Calculated properties

| Formula | Symmetry | System | Functional | Remark | CQ(⁵¹V) [MHz] | ηQ |
|---|---|---|---|---|---|---|
| 4H-carborundum | P63mc | Si-site vanadium, 4H polytype, charge 0, spin 1/2, on the quasi-cubic site of Si, about Cs symmetry, nucleus: V with 4 C at 1.95 to 1.99 Å, part of the defect and with the most spin | HSE06 | not checked against measurements | -7.33 | 0.24 |